DFT results

## WVC₂ (Pmm2)
SCAN results
density of states within about 0.4 eV of the Fermi level: 0.651 states/eV per atom

## D03 Cu₃Al (Fm-3m)
PBE results
remark: doubtful: the k-mesh, or the interpolation on it, may be too coarse
density of states within about 0.4 eV of the Fermi level: 0.266 states/eV per atom

## ε-tungsten semicarbide, Ti dopant on a W site, 5.56% Ti
PBEsol results
density of states within about 0.4 eV of the Fermi level: 0.506 states/eV per atom

## Ta₃ZrNb₂N₃ (Cm)
PBE results
density of states within about 0.4 eV of the Fermi level: 0.343 states/eV per atom